First-principles data

Mo(110), with half a layer of O in threefold hollows (2×1), Cl atom (bonded to 3 Mo of the surface) of reacted TaCl5 (split into Cl4Ta (on Mo and O) and Cl (on Mo)), coverage 0.89 per nm² by r2SCAN ΔSCF on r2SCAN+rVV10 geometries (remark: its lab check passed, but had no case like this; other products may be lower) -> Cl 2p3/2 binding energy (referenced to the Fermi level, calibrated to one measured line) 198.88 eV
ZrO₂ glass, reaction Zr-O + NH3 → Zr-NH2 + H-O of one molecule with one Zr-O bond, at one 2.02 Å bond picked as typical, with the attacked Zr bonded to 7 O, and the leaving O to 3 Zr at angles of 107° and 145° to the bond by r2SCAN+rVV10 (remark: not checked against measurements; a learned potential made the glass; other bonds change too; the search is unsure in glasses with a metal) -> initial-state energy (molecule next to the bond) referenced to the free gas and the bare glass 1.87 eV
amorphous InGaZnO4, O atom (bonded to 1 Ga and 2 Zn; 3.78 Å from the defect) at interstitial H (charge -1; as a hydroxyl; nearest metals Zn at 2.6 Å, Zn at 2.7 Å, In at 2.7 Å, Ga at 3.1 Å and Ga at 3.3 Å) by r2SCAN (remark: such values missed their lab check; a learned potential made the glass; metals trap two of the electrons, and in HSE06 such forms are almost never as stable as charge +1; includes a lasting rearrangement of the glass) -> ¹⁷O QCC (C_Q) 4.94 MHz, quadrupole asymmetry parameter η 0.31
the gas-phase reaction CH3CH(CH3)CHC(CH3)CH3 → CH3C(CH3)CHC(CH3)CH3 + H by r2SCAN-D4//PBE0-D3(BJ) (remark: not checked against measurements) -> enthalpy of reaction at 298 K 322.8 kJ/mol
single F-for-Ta substitution 3.7 Å deep in the N-terminated ε-TaN(101̄1) slab, F relaxes off the site by r2SCAN+rVV10 on rescaled rev-vdW-DF2 geometries (remark: the same calculation in rev-vdW-DF2 missed its lab check on pure metals; metastable, as a structure with a displaced host atom lies lower) -> formation energy of substitutional F on the Ta site relative to HF(g) − 1/2 H₂(g) and Ta(s) 3.63 eV
copper in #225, freestanding 0.62-nm-thick (111)-oriented thin film, 3 atomic layers, with 9 H atoms/nm² adsorbed in an ordered layer on the top face by PBEsol on rescaled r2SCAN geometries (remark: this method missed its lab check on elements' work functions) -> average work function of the top and bottom surfaces 4.89 eV
initially bare AlN(10-10), after adsorbing 6.5 HF per nm², removal of one surface atom as NH3(g), 0.93 nm² cell by RPBE//r2SCAN+rVV10 (remark: not checked against measurements; an upper bound) -> E_removal (easiest site found, any ligands from the surface) 5.48 eV
methylated a-SiO₂ (SiOCH model) with 2.8 Si-CH₃ and 1.4 OH per nm², reaction O-H* + Ru(cymene)(chd) → O-Ru(chd)(cymene·H)* (Ru(cymene)(chd) = (1,3-cyclohexadiene)(p-cymene)ruthenium) at a full inhibitor layer of bis(dimethylamino)dimethylsilane (bound by SiMe2(NMe2)2 + H* → SiC4H12N* + C2H7N; 0.7 per nm²), 1.45 nm² cell, gas at 10 Pa by transition-state theory on HSE06-D3(BJ)//r2SCAN+rVV10 (remark: not checked against measurements; an unconfirmed saddle; one patch of a glass that a learned potential made; the slab may have a lower form; with estimated vibrations) -> common logarithm of the forward reaction rate coefficient (per second, from the adsorbed state) at 250 °C -7.2